DFT results

## Fe2ZnSn4 (R-3m)
GGA-PBEsol results
remark: not the ground state
formation energy from the elements: 0.07 eV atom⁻¹